Computed values

Within PET-OMat-S (machine-learned potential), a 2D form of WNbS2Se2 (biaxial in-plane strain ε = -0.75%) is found to have an E_strained − E_unstrained of 1.326 meV/atom and an average in-plane stress (tensile positive) of -0.899 N/m.

Within r2SCAN, Al3GaN4 (P3m1) (uniaxially strained by -0.8% along [0001]) is found to have an E_strained − E_unstrained of 0.810 meV/atom and an axial stress under uniaxial loading (tensile positive) of -2.883 GPa.

Within SevenNet-l3i5 (machine-learned potential), fluorite thoria (under biaxial strain of +2% in the (001) plane, other dimensions fixed) is found to have an E_strained − E_unstrained of 16.25 meV/atom and a mean in-plane stress (negative in compression) of 8.469 GPa.

HfSn2GeN4 (Cm) (shear strain of +3.6% between the [100] and [010] directions) was studied in PET-OMat-S (machine-learned potential), where its E_strained − E_unstrained equals 2.548 meV/atom and its shear stress equals 1.440 GPa.

Within MACE-MPA-0 (machine-learned potential), C3Si2 (R3m) (-1% biaxial strain in the (11-20) plane) is found to have an E_strained − E_unstrained of 2.942 meV/atom and a mean in-plane stress (negative in compression) of -4.898 GPa.

Within GFN1-xTB (tight binding), TiO2(B) (C2/m) (+0.8% biaxial strain in the (001) plane) is found to have an E_strained − E_unstrained of 1.210 meV/atom and a mean in-plane stress (negative in compression) of 2.268 GPa.

Zn3Mg2O5 (R-3m) (uniaxially strained by +1% along [11-20]) was studied in rigid-ion Morse (force field), where its E_strained − E_unstrained equals 0.773 meV/atom and its axial stress under uniaxial loading (tensile positive) equals 2.654 GPa.

Within PBE+D3(BJ), chalcopyrite TlCuSe2 (under biaxial strain of -2.25% in the (110) plane, other dimensions fixed) is found to have an E_strained − E_unstrained of 10.36 meV/atom and a mean in-plane stress (negative in compression) of -3.042 GPa.

Within Stillinger-Weber (force field), Zn3HgS4 (P-4m2) (+1.2% equibiaxial strain in (001)) is found to have an E_strained − E_unstrained of 1.768 meV/atom and a mean in-plane stress (negative in compression) of 1.158 GPa.

Within LDA, SnGe2Si3N8 (C2/m) (+3.6% uniaxial deformation along [100], cell otherwise fixed) is found to have an E_strained − E_unstrained of 19.13 meV/atom and an axial stress under uniaxial loading (tensile positive) of 17.05 GPa.

Within SevenNet-l3i5 (machine-learned potential), V2MoNbO8 (Pmmm) (+0.8% equibiaxial strain in (001)) is found to have an E_strained − E_unstrained of 2.916 meV/atom and a mean in-plane stress (negative in compression) of 3.992 GPa.

Within PET-MAD-S 1.6 (machine-learned potential), Ga6P2AsSb3 (P3m1) (shear strain of +4.5% between the [0001] and [11-20] directions) is found to have an E_strained − E_unstrained of 5.181 meV/atom and a shear stress of 1.485 GPa.

SiGe (Pmm2) (+3% equibiaxial strain in (001)) was studied in rev-vdW-DF2 (remark: doubtful), where its E_strained − E_unstrained equals 15.92 meV/atom.

monoclinic zirconium dioxide (+1.6% equibiaxial strain in (100)) was studied in PET-MAD-S 1.6 (machine-learned potential), where its E_strained − E_unstrained equals 6.834 meV/atom and its mean in-plane stress (negative in compression) equals 5.672 GPa.

Within PBE, MoW3O12 (P4) (under biaxial strain of +1.5% in the (001) plane, other dimensions fixed) is found to have an E_strained − E_unstrained of 3.320 meV/atom and a mean in-plane stress (negative in compression) of 3.771 GPa.

In4Ga3AlN8 (P3m1) (-0.5% biaxial strain in the (11-20) plane) was studied in r2SCAN, where its E_strained − E_unstrained equals 0.724 meV/atom and its mean in-plane stress (negative in compression) equals -1.552 GPa.

Pb4SeSTe2 (P4/mmm) (shear strain of +1.5% between the [001] and [110] directions) was studied in PBEsol, where its E_strained − E_unstrained equals 0.206 meV/atom and its shear stress equals 0.194 GPa.

Within SevenNet-l3i5 (machine-learned potential), Fe7PtPd6 (P4/mmm) (-0.75% biaxial strain in the (001) plane) is found to have an E_strained − E_unstrained of 0.702 meV/atom and a mean in-plane stress (negative in compression) of -1.074 GPa.

Within PET-MAD-S 1.6+D3(BJ) (machine-learned potential), a sheet of BaPbSn2F8 (-1.5% biaxial strain in its plane) is found to have an E_strained − E_unstrained of 2.535 meV/atom and an average in-plane stress (tensile positive) of -1.006 N/m.

alpha-silicon nitride (uniaxially strained by +0.5% along [1-100]) was studied in PBEsol, where its E_strained − E_unstrained equals 0.238 meV/atom and its axial stress under uniaxial loading (tensile positive) equals 1.621 GPa.

Within MACE-MPA-0 (machine-learned potential), AlGa5N6 (P3m1) (uniaxially strained by -0.5% along [11-20]) is found to have an E_strained − E_unstrained of 0.244 meV/atom and an axial stress under uniaxial loading (tensile positive) of -1.357 GPa.

Nb2AsP (Cc) (+0.8% equibiaxial strain in (001)) was studied in PBEsol, where its E_strained − E_unstrained equals 2.047 meV/atom and its mean in-plane stress (negative in compression) equals 2.598 GPa.

Within PET-OMAD-S (machine-learned potential), AlPtW6 (Pm-3) (under biaxial strain of +1.5% in the (001) plane, other dimensions fixed) is found to have an E_strained − E_unstrained of 14.03 meV/atom and a mean in-plane stress (negative in compression) of 9.421 GPa.

AlGa3Sb4 (Amm2) (+2% uniaxial deformation along [010], cell otherwise fixed) was studied in LDA, where its E_strained − E_unstrained equals 3.339 meV/atom and its axial stress under uniaxial loading (tensile positive) equals 1.945 GPa.

Within revPBE, a 2D form of BiSbSTe2 (biaxial in-plane strain ε = -1%) is found to have an E_strained − E_unstrained of 1.655 meV/atom and an average in-plane stress (tensile positive) of -0.825 N/m.

ZrSi3O8 (Fmm2) (+1.5% equibiaxial strain in (100)) was studied in rigid-ion Morse (force field), where its E_strained − E_unstrained equals 3.835 meV/atom and its mean in-plane stress (negative in compression) equals 1.966 GPa.

Within PET-OMat-S (machine-learned potential), Cr3Si-type PtNb3 (uniaxially strained by -2% along [110]) is found to have an E_strained − E_unstrained of 4.375 meV/atom and an axial stress under uniaxial loading (tensile positive) of -4.079 GPa.

Within PET-OMAD-S (machine-learned potential), Tl2Ba2CuO6 (I4/mmm) (-0.5% uniaxial strain along [001]) is found to have an E_strained − E_unstrained of 0.108 meV/atom and an axial stress under uniaxial loading (tensile positive) of -0.449 GPa.

Within CHGNet 0.3.0 (machine-learned potential), vanadium disulfide (Pa-3) (+1% equibiaxial strain in (001)) is found to have an E_strained − E_unstrained of 2.394 meV/atom and a mean in-plane stress (negative in compression) of 1.951 GPa.

NiPt3GeSi3 (Pm) (shear strain of +1.5% between the [001] and [010] directions) was studied in MACE-MPA-0 (machine-learned potential), where its E_strained − E_unstrained equals 0.655 meV/atom and its shear stress equals 0.935 GPa.

Within PBE, a 2D form of InSbTe3 (uniaxially strained by +2% along a shortest lattice vector, transverse dimensions unchanged) is found to have an E_strained − E_unstrained of 0.954 meV/atom and an in-plane uniaxial stress (+ tensile, − compressive) of 0.530 N/m.

Within PBEsol, GaIn5P6 (P-4m2) (uniaxially strained by +1% along [001]) is found to have an E_strained − E_unstrained of 0.391 meV/atom and an axial stress under uniaxial loading (tensile positive) of 0.605 GPa.